First-principles data

Sc-substituted m-phase HfO2 (P21/c) with a Sc cation fraction of 6.25% and a compensating O-vacancy fraction of 1.56%, +2% biaxial strain relative to the polar phase's (111) plane, lowest-energy orientation for this phase, one Hf30Sc2O63 SQS cell
functional: GGA-PBEsol
remark: not checked against measurements
mean static permittivity (at fixed strain): 19.0
static permittivity normal to the film (at fixed strain, with its long axis at about 55° to the film's normal, its twofold axis at about 55° to the film's normal and the normal within its obtuse angle): 19.6
mean optical permittivity: 5.07
lowest principal static permittivity (at fixed strain): 16.0
middle principal static permittivity (at fixed strain): 20.1
highest principal static permittivity (at fixed strain): 21.0